{"compound": "AuPd6Pt", "space_group": "P4/mmm", "system": "V(Pd)^{×} (next to 4 Au and 8 Pd), 32-atom cell", "method": "r2SCAN", "DOS near EF (about ±0.4 eV) [states/eV per atom]": 1.447}
{"compound": "BiY4As2Se", "space_group": "P2/m", "system": "Bi(i)^{×}, 32-atom cell", "method": "HSE06", "DOS near EF (about ±0.4 eV) [states/eV per atom]": 0.222}
{"compound": "Co7Hf4Ge6", "space_group": "Im-3m", "system": "Ir(Co) (6-fold site), 1 in 14", "method": "r2SCAN", "DOS near EF (about ±0.4 eV) [states/eV per atom]": 0.465}
{"compound": "A15 IrTi3", "space_group": "Pm-3n", "system": "Cu(Ti), 1 in 24", "method": "PBEsol", "DOS near EF (about ±0.4 eV) [states/eV per atom]": 1.216}
{"compound": "AgNiS4", "space_group": "P2/c", "method": "HISS", "DOS near EF (about ±0.4 eV) [states/eV per atom]": 0.474}
{"compound": "LuY15As2P6Te8", "space_group": "Cm", "method": "PBEsol", "DOS near EF (about ±0.4 eV) [states/eV per atom]": 0.347}
{"compound": "Sc5CO5", "space_group": "C2/m", "system": "V(O)^{×} (site 3 of 3), 33-atom cell", "method": "LDA", "DOS near EF (about ±0.4 eV) [states/eV per atom]": 0.213}
{"compound": "Al2Cu4AgNi", "space_group": "R3m", "system": "Al(Cu)^{×} (next to 3 Ag, 6 Al, 2 Cu and 3 Ni), 32-atom cell", "method": "r²SCAN+rVV10", "DOS near EF (about ±0.4 eV) [states/eV per atom]": 0.294}